Calculated properties

Q³ α-cristobalite SiO₂(101) surface (4.9 SiOH nm⁻²), band of the bend of OH bonded to Si (mixed with the Si-O stretch of OH bonded to Si; motion of the slab's own bonds; one mode per cell) at the reacting site before the step O-H* + SiH3(NiPr2) → O-SiH3* + HNiPr2, 1.6 nm² supercell / rev-vdW-DF2 (remark: such values missed their lab check in r2SCAN+rVV10) / harmonic wavenumber 976 cm-1